Task: estimate the HSE06 result for triclinic AsPRb2S4 in P1, #1.
Answer: mean interatomic distance between phosphorus and its 3 nearest neighbouring atoms 2.128 Å

Q: What does r2SCAN give for NaPS2 in Cc?
A: The mean interatomic distance between phosphorus and its 3 nearest neighbouring atoms is 2.151 Å.

Task: estimate the HSE06 result for monoclinic AsCs2P3Rb2Zn4 in Cm, #8.
Answer: mean interatomic distance between phosphorus and its 3 nearest neighbouring atoms 2.388 Å and mean interatomic distance between arsenic and its 3 nearest neighbouring atoms 2.442 Å

Task: estimate the r²SCAN+rVV10 result for orthorhombic B4N3P in Imm2, #44.
Answer: mean interatomic distance between phosphorus and its 3 nearest neighbouring atoms 1.776 Å

Task: estimate the r2SCAN result for monoclinic B3InP2Sb2 in C2, #5.
Answer: mean interatomic distance between phosphorus and its 3 nearest neighbouring atoms 2.031 Å

Q: What does r2SCAN give for monoclinic AsBe2Na2P in C2/m, #12?
A: The mean interatomic distance between phosphorus and its 3 nearest neighbouring atoms is 2.130 Å and the mean interatomic distance between arsenic and its 3 nearest neighbouring atoms is 2.196 Å.